DFT results

formula  system  theory  result
solid Zn3(C6H12NO)3(Me)3 (C6H12NO has SMILES CC([O-])=NC(C)(C)C)  molecular crystal, space group P-1, 2 formula units per primitive cell  rev-vdW-DF2  mean Zn-N bond length 2.017 Å; mean Zn-O bond length 2.193 Å; mean Zn-C bond length 1.959 Å; shortest intermolecular d(O···H) 2.45 Å; shortest intermolecular H···H distance 2.18 Å; shortest intermolecular d(C···H) 2.79 Å
solid Zn2(C14H25N2Si)2(Me)2 (C14H25N2Si has SMILES CC(C)C(C)(C)[Si](C)(C)[N-]Cc1ccccn1)  molecular crystal, space group P21/c, 2 formula units per primitive cell  rev-vdW-DF2  mean Zn-N bond length 2.114 Å; mean Zn-C bond length 1.993 Å; shortest intermolecular d(C···H) 2.75 Å; shortest intermolecular H···H distance 2.26 Å; shortest intermolecular C···C distance 3.45 Å